First-principles data

* MnFe4Co2Pt in I4/mmm, tetragonal: HSE06 hybrid DFT total magnetic moment per atom 2.48 Bohr magnetons per atom
* Ni2Co3In3 in P-62m, hexagonal: optPBE-vdW total magnetic moment per atom 0.51 Bohr magnetons per atom
* MnGaGe in P4/nmm, spins ferromagnetic: r2SCAN meta-GGA total magnetic moment per atom 1.05 Bohr magnetons per atom [lab value: MnGaGe (Cu2Sb type, P4/nmm): saturation moment per atom 0.553 μB]
* FeCo2Ge4 in C2/m, monoclinic, +0.8% biaxial strain in the (001) plane: BEEF-vdW total magnetic moment per atom 0.12 Bohr magnetons per atom
* Mn2CrTiS6 in R3, rhombohedral: r2SCAN meta-GGA (remark: not the ground state) total magnetic moment per atom 1.20 Bohr magnetons per atom
* potassium cobalt trifluoride (KCoF3) in P4/mmm, tetragonal, -0.75% uniaxial strain along [001]: r2SCAN meta-GGA total magnetic moment per atom 0.00 Bohr magnetons per atom
* Co3CuNi4 in P2/m, monoclinic: DFT (PBEsol) total magnetic moment per atom 0.92 Bohr magnetons per atom
* Ba3NbFe2S9 in P-3m1, trigonal: AM05 total magnetic moment per atom 0.50 Bohr magnetons per atom
* Fe3Pt in Pm-3n, cubic, spins up-up-down: DFT (PBEsol) total magnetic moment per atom 0.82 Bohr magnetons per atom [lab value: Fe3Pt (Cu3Au (L1_2) type, ordered, Pm-3m): saturation moment per atom 2.2 μB (extrapolated to 0 K, magnetization)]
* MnAu5Sb in P4/mmm, tetragonal: OFR2 total magnetic moment per atom 0.65 Bohr magnetons per atom
* Ba2MnTeO6 in P4/mmm, tetragonal, P4/mmm order with 67% unlike pairs: DFT (PBEsol) total magnetic moment per atom 0.34 Bohr magnetons per atom
* SrMnIn3 in Pm-3m, cubic: vdW-DF-cx total magnetic moment per atom 0.00 Bohr magnetons per atom
* Fe3Co2Ni7 in C2, monoclinic, -2% biaxial strain in the (001) plane: DFT (PBEsol) total magnetic moment per atom 1.26 Bohr magnetons per atom
* FeCoB2 in Pmc21, orthorhombic: mBEEF total magnetic moment per atom 0.27 Bohr magnetons per atom
* Fe4STe3 in P4mm, tetragonal, +1.5% biaxial strain in the (001) plane: HSE06 hybrid DFT total magnetic moment per atom 0.94 Bohr magnetons per atom
* MnNi5Ga6 in Immm, orthorhombic, +2% biaxial strain in the (001) plane, other dimensions held: DFT (PBEsol) (remark: not the ground state) total magnetic moment per atom 0.18 Bohr magnetons per atom
* Fe3Ni in P63/mmc, hexagonal, at 8 GPa: DFT-LDA total magnetic moment per atom 0.63 Bohr magnetons per atom
* Mn5FePt2Ni8 in P-1: DFT-LDA total magnetic moment per atom 1.27 Bohr magnetons per atom
* MnCo2Ge in Fm-3m, +3% biaxial strain in the (001) plane: MS-PBEl total magnetic moment per atom 1.25 Bohr magnetons per atom [lab value: unstrained MnCo2Ge (Heusler, Fm-3m): saturation moment per atom 1.23 μB]
* Co3NiCu2 in Amm2, orthorhombic: DFT-LDA total magnetic moment per atom 0.86 Bohr magnetons per atom
* Sb2RuFeO6 in Cm, monoclinic, -4.5% uniaxial strain along [100]: r2SCAN meta-GGA total magnetic moment per atom 0.60 Bohr magnetons per atom
* MnPtCo4 in Cmmm, orthorhombic: AM05 total magnetic moment per atom 1.70 Bohr magnetons per atom
* FeCoNi4 in Pmmm, orthorhombic: SCAN+rVV10 total magnetic moment per atom 1.22 Bohr magnetons per atom
* RuNb2Cr2N5 in Imm2: DFT (PBEsol) total magnetic moment per atom 0.46 Bohr magnetons per atom